First-principles data

When FrIn5S8 (C2/m) is calculated with r2SCAN, the conduction-band density-of-states effective mass is 0.20 m0, the 300 K effective density of conduction-band states N_C is 2.2e+18 cm^-3, the energy separation between the two lowest conduction bands is 0.79 eV, the effective mass of holes is 1.5 m0, the valence-band density-of-states effective mass is 3.4 m0 and the hole effective density of states (Nv) at 300 K is 1.6e+20 cm^-3.
We ran r2SCAN on potassium metaarsenate (P1̄) and found that its conduction-band density-of-states effective mass is 0.63 m0, its 300 K effective density of conduction-band states N_C is 1.2e+19 cm^-3, its energy separation between the two lowest conduction bands is 0.96 eV, its effective mass of holes is 17 m0, its valence-band density-of-states effective mass is 16 m0 and its hole effective density of states (Nv) at 300 K is 1.6e+21 cm^-3.
When La₆CmO₁₂ (R3̄) is calculated with r2SCAN, the conduction-band density-of-states effective mass is 4.1 m0, the 300 K effective density of conduction-band states N_C is 2.1e+20 cm^-3, the energy of the next same-spin conduction band above the lowest conduction band is 0.00 eV, the ΔE from CBM to opposite-spin CBM is 1.65 eV, the effective mass of holes is 7.4 m0 and the valence-band density-of-states effective mass is 14 m0.
When CaRbSb (P4/nmm) is calculated with r2SCAN+rVV10, the conduction-band density-of-states effective mass is 1.6 m0, the 300 K effective density of conduction-band states N_C is 5.1e+19 cm^-3, the energy separation between the two lowest conduction bands is 0.00 eV, the effective mass of holes is 3.2 m0, the valence-band density-of-states effective mass is 12 m0 and the hole effective density of states (Nv) at 300 K is 1e+21 cm^-3.
We ran r2SCAN+rVV10 on CdHgBr₃ (C2/m) and found that its conduction-band density-of-states effective mass is 3.4 m0, its 300 K effective density of conduction-band states N_C is 1.6e+20 cm^-3, its energy separation between the two lowest conduction bands is 0.78 eV, its effective mass of holes is 1.6 m0, its valence-band density-of-states effective mass is 2.6 m0 and its hole effective density of states (Nv) at 300 K is 1.1e+20 cm^-3.
When Ba4TeSe2S (Imma) is calculated with r2SCAN+rVV10, the conduction-band density-of-states effective mass is 0.78 m0, the 300 K effective density of conduction-band states N_C is 1.7e+19 cm^-3, the energy separation between the two lowest conduction bands is 0.00 eV, the effective mass of holes is 0.81 m0, the valence-band density-of-states effective mass is 1.1 m0 and the hole effective density of states (Nv) at 300 K is 2.8e+19 cm^-3.
When La₂SrH₈ (Immm) is calculated with r2SCAN, the conduction-band density-of-states effective mass is 1.8 m0, the 300 K effective density of conduction-band states N_C is 6.1e+19 cm^-3, the energy separation between the two lowest conduction bands is 1.24 eV, the effective mass of holes is 0.48 m0, the valence-band density-of-states effective mass is 0.84 m0 and the hole effective density of states (Nv) at 300 K is 1.9e+19 cm^-3.
When Y₁₅LuO₂₄ (C2) is calculated with r2SCAN, the conduction-band density-of-states effective mass is 0.55 m0, the 300 K effective density of conduction-band states N_C is 1e+19 cm^-3, the energy separation between the two lowest conduction bands is 0.48 eV, the effective mass of holes is 5.5 m0, the valence-band density-of-states effective mass is 7.4 m0 and the hole effective density of states (Nv) at 300 K is 5.1e+20 cm^-3.
We ran r2SCAN on IrSm₂K₂O₇ (R3̄c) and found that its conduction-band density-of-states effective mass is 5.5 m0, its 300 K effective density of conduction-band states N_C is 3.2e+20 cm^-3, its energy of the next same-spin conduction band above the lowest conduction band is 0.00 eV, its effective mass of holes is 11 m0, its valence-band density-of-states effective mass is 13 m0 and its hole effective density of states (Nv) at 300 K is 1.2e+21 cm^-3.
When vacancy-ordered double perovskite TiRb₂I₆ is calculated with r2SCAN+rVV10, the conduction-band density-of-states effective mass is 6.0 m0, the 300 K effective density of conduction-band states N_C is 3.7e+20 cm^-3, the energy separation between the two lowest conduction bands is 0.00 eV, the effective mass of holes is 1.0 m0, the valence-band density-of-states effective mass is 4.0 m0 and the hole effective density of states (Nv) at 300 K is 2e+20 cm^-3.
We ran r2SCAN on Ag₂GdO₄ (C2/c) and found that its conduction-band density-of-states effective mass is 3.6 m0, its 300 K effective density of conduction-band states N_C is 1.7e+20 cm^-3, its energy of the next same-spin conduction band above the lowest conduction band is 0.00 eV, its effective mass of holes is 11 m0, its valence-band density-of-states effective mass is 16 m0 and its hole effective density of states (Nv) at 300 K is 1.6e+21 cm^-3.
When Rb₂CsCl₃ (P3̄m1) is calculated with r2SCAN+rVV10, the conduction-band density-of-states effective mass is 0.42 m0, the 300 K effective density of conduction-band states N_C is 7e+18 cm^-3, the energy separation between the two lowest conduction bands is 1.22 eV, the effective mass of holes is 4.5 m0, the valence-band density-of-states effective mass is 11 m0 and the hole effective density of states (Nv) at 300 K is 9.3e+20 cm^-3.
When Al₂EuTe₄ (P4/nbm) is calculated with r2SCAN+rVV10, the conduction-band density-of-states effective mass is 0.18 m0, the 300 K effective density of conduction-band states N_C is 1.9e+18 cm^-3, the energy of the next same-spin conduction band above the lowest conduction band is 0.92 eV, the ΔE from CBM to opposite-spin CBM is 0.13 eV, the valence-band density-of-states effective mass is 21 m0 and the hole effective density of states (Nv) at 300 K is 2.5e+21 cm^-3.
We ran r2SCAN+rVV10 on PuScI₆ (C2/m) and found that its conduction-band density-of-states effective mass is 16 m0, its 300 K effective density of conduction-band states N_C is 1.7e+21 cm^-3, its energy of the next same-spin conduction band above the lowest conduction band is 0.02 eV, its valence-band density-of-states effective mass is 12 m0, its hole effective density of states (Nv) at 300 K is 9.9e+20 cm^-3 and its ΔE to next VB (same spin) is 0.07 eV.
We ran r2SCAN+rVV10 on BiAuS2 (R-3m) and found that its conduction-band density-of-states effective mass is 0.37 m0, its 300 K effective density of conduction-band states N_C is 5.7e+18 cm^-3, its energy separation between the two lowest conduction bands is 1.27 eV, its effective mass of holes is 0.72 m0, its valence-band density-of-states effective mass is 4.3 m0 and its hole effective density of states (Nv) at 300 K is 2.3e+20 cm^-3.
We ran r2SCAN+U on Sr4Ti3VO12 (I4/mmm) and found that its conduction-band density-of-states effective mass is 1.7 m0, its 300 K effective density of conduction-band states N_C is 5.5e+19 cm^-3, its energy of the next same-spin conduction band above the lowest conduction band is 0.00 eV, its effective mass of holes is 6.3 m0, its valence-band density-of-states effective mass is 11 m0 and its hole effective density of states (Nv) at 300 K is 8.8e+20 cm^-3.
We ran r2SCAN+rVV10 on Pr₄K₂O₂Cl₉ (P2₁/m) and found that its conduction-band density-of-states effective mass is 5.1 m0, its 300 K effective density of conduction-band states N_C is 2.9e+20 cm^-3, its energy of the next same-spin conduction band above the lowest conduction band is 0.00 eV, its ΔE from CBM to opposite-spin CBM is 0.00 eV, its effective mass of holes is 7.5 m0 and its valence-band density-of-states effective mass is 3.2 m0.
We ran r2SCAN on calcium dihydrogen phosphate (P1̄) and found that its conduction-band density-of-states effective mass is 0.55 m0, its 300 K effective density of conduction-band states N_C is 1e+19 cm^-3, its energy separation between the two lowest conduction bands is 1.62 eV, its effective mass of holes is 33 m0, its valence-band density-of-states effective mass is 20 m0 and its hole effective density of states (Nv) at 300 K is 2.3e+21 cm^-3.
We ran r2SCAN+rVV10 on GaBiSrS₄ (P2₁/m) and found that its conduction-band density-of-states effective mass is 2.5 m0, its 300 K effective density of conduction-band states N_C is 9.9e+19 cm^-3, its energy separation between the two lowest conduction bands is 0.07 eV, its effective mass of holes is 1.1 m0, its valence-band density-of-states effective mass is 1.4 m0 and its hole effective density of states (Nv) at 300 K is 4.2e+19 cm^-3.
We ran r2SCAN on Ti₂BaF₁₀ (C2/c) and found that its conduction-band density-of-states effective mass is 8.2 m0, its 300 K effective density of conduction-band states N_C is 5.9e+20 cm^-3, its energy separation between the two lowest conduction bands is 0.00 eV, its effective mass of holes is 39 m0, its valence-band density-of-states effective mass is 40 m0 and its hole effective density of states (Nv) at 300 K is 6.3e+21 cm^-3.
When Gd2CoZnAs2O2 (P-4m2) is calculated with r2SCAN, the conduction-band density-of-states effective mass is 0.87 m0, the 300 K effective density of conduction-band states N_C is 2e+19 cm^-3, the energy of the next same-spin conduction band above the lowest conduction band is 0.59 eV, the effective mass of holes is 0.78 m0, the valence-band density-of-states effective mass is 1.6 m0 and the hole effective density of states (Nv) at 300 K is 5.3e+19 cm^-3.
We ran r2SCAN+U on huntite-type lanthanum ferroborate and found that its conduction-band density-of-states effective mass is 22 m0, its 300 K effective density of conduction-band states N_C is 2.7e+21 cm^-3, its energy of the next same-spin conduction band above the lowest conduction band is 0.01 eV, its effective mass of holes is 3.0 m0, its valence-band density-of-states effective mass is 3.0 m0 and its hole effective density of states (Nv) at 300 K is 1.3e+20 cm^-3.
We ran r2SCAN+rVV10 on Li2BaCl4 (I-42d) and found that its conduction-band density-of-states effective mass is 0.46 m0, its 300 K effective density of conduction-band states N_C is 7.9e+18 cm^-3, its energy separation between the two lowest conduction bands is 0.38 eV, its effective mass of holes is 6.3 m0, its valence-band density-of-states effective mass is 6.4 m0 and its hole effective density of states (Nv) at 300 K is 4.1e+20 cm^-3.
We ran r2SCAN on RhAgLi₂Cl₆ (R3) and found that its conduction-band density-of-states effective mass is 6.9 m0, its 300 K effective density of conduction-band states N_C is 4.5e+20 cm^-3, its energy separation between the two lowest conduction bands is 0.19 eV, its effective mass of holes is 6.4 m0, its valence-band density-of-states effective mass is 17 m0 and its hole effective density of states (Nv) at 300 K is 1.7e+21 cm^-3.
When MoAlBa₂O₆ (C2/m) is calculated with r2SCAN+U, the conduction-band density-of-states effective mass is 6.3 m0, the 300 K effective density of conduction-band states N_C is 4e+20 cm^-3, the energy of the next same-spin conduction band above the lowest conduction band is 0.05 eV, the effective mass of holes is 9.8 m0, the valence-band density-of-states effective mass is 12 m0 and the hole effective density of states (Nv) at 300 K is 1e+21 cm^-3.
When C₁₂H₂₈N₆NiS₂ (P1̄) is calculated with r2SCAN+rVV10, the conduction-band density-of-states effective mass is 11 m0, the 300 K effective density of conduction-band states N_C is 9.6e+20 cm^-3, the energy of the next same-spin conduction band above the lowest conduction band is 0.44 eV, the ΔE from CBM to opposite-spin CBM is 1.84 eV, the effective mass of holes is 4.5 m0 and the valence-band density-of-states effective mass is 3.8 m0.
We ran r2SCAN+rVV10 on MgTl₂BrCl₃ (Immm) and found that its conduction-band density-of-states effective mass is 1.7 m0, its 300 K effective density of conduction-band states N_C is 5.4e+19 cm^-3, its energy separation between the two lowest conduction bands is 0.68 eV, its effective mass of holes is 0.71 m0, its valence-band density-of-states effective mass is 0.90 m0 and its hole effective density of states (Nv) at 300 K is 2.1e+19 cm^-3.
We ran r2SCAN+rVV10 on AuFrPo (Pmma) and found that its conduction-band density-of-states effective mass is 0.46 m0, its 300 K effective density of conduction-band states N_C is 7.9e+18 cm^-3, its energy separation between the two lowest conduction bands is 0.43 eV, its effective mass of holes is 0.65 m0, its valence-band density-of-states effective mass is 0.62 m0 and its hole effective density of states (Nv) at 300 K is 1.2e+19 cm^-3.
When SnZrSe₃ (C2/m) is calculated with r2SCAN+rVV10, the conduction-band density-of-states effective mass is 1.4 m0, the 300 K effective density of conduction-band states N_C is 4.3e+19 cm^-3, the energy separation between the two lowest conduction bands is 0.30 eV, the effective mass of holes is 0.78 m0, the valence-band density-of-states effective mass is 2.6 m0 and the hole effective density of states (Nv) at 300 K is 1e+20 cm^-3.
We ran r2SCAN+U on Co₂K₆O₇ (P2₁/c) and found that its conduction-band density-of-states effective mass is 18 m0, its 300 K effective density of conduction-band states N_C is 1.9e+21 cm^-3, its energy of the next same-spin conduction band above the lowest conduction band is 0.00 eV, its effective mass of holes is 20 m0, its valence-band density-of-states effective mass is 12 m0 and its hole effective density of states (Nv) at 300 K is 1e+21 cm^-3.
We ran r2SCAN+rVV10 on BiTm₂Rb₃S₆ (C2/m) and found that its conduction-band density-of-states effective mass is 1.2 m0, its 300 K effective density of conduction-band states N_C is 3.4e+19 cm^-3, its energy separation between the two lowest conduction bands is 0.39 eV, its effective mass of holes is 1.5 m0, its valence-band density-of-states effective mass is 5.8 m0 and its hole effective density of states (Nv) at 300 K is 3.5e+20 cm^-3.
When Cs₆PoO₆ (R3̄) is calculated with r2SCAN, the conduction-band density-of-states effective mass is 0.60 m0, the 300 K effective density of conduction-band states N_C is 1.2e+19 cm^-3, the energy separation between the two lowest conduction bands is 1.41 eV, the effective mass of holes is 8.1 m0, the valence-band density-of-states effective mass is 15 m0 and the hole effective density of states (Nv) at 300 K is 1.5e+21 cm^-3.